First-principles data

tetragonal PtIn4Ga (space group I41/amd); r²SCAN; R at λ = 450 nm 76 %; R at λ = 550 nm 72 %; R at λ = 633 nm 69 %; R at λ = 650 nm 67 %